compound  space group  system  functional  typical dNN(Nb–Nb) [angstrom]  typical dNN(Nb→Ti) [angstrom]  typical dNN(Nb→Si) [angstrom]  typical dNN(Ti–Ti) [angstrom]  typical dNN(Ti→Si) [angstrom]  typical dNN(Si–Si) [angstrom]
TiSi2  Fddd  niobium atoms randomly occupying titanium lattice sites, concentration 9% on the titanium sublattice, 2.9 per 100 sites overall  GGA-PBEsol  4.49  3.18  2.57  3.18  2.53  2.51